Computed values

| Crystal | Case | Method | Remark | In 3d core-level binding energy shift relative to the In average in the defect-free film [eV] |
|---|---|---|---|---|
| amorphous In2O3 | In atom (neighbours O at 2.12, 2.18, 2.29, 2.31 and 2.63 Å; H at 1.72 Å; nearest metal In at 3.38 Å; 1.72 Å from the defect) at interstitial H (charge -1; as H on metal; nearest metals In at 1.7 Å, In at 3.1 Å, In at 3.1 Å, In at 3.2 Å and In at 3.5 Å) | r2SCAN ΔSCF | not checked against measurements; a learned potential made the glass; usually not the lowest form at this charge; includes a lasting rearrangement of the glass; without the cell's charged background, about 0.2 eV higher per unit of positive charge | -0.01 |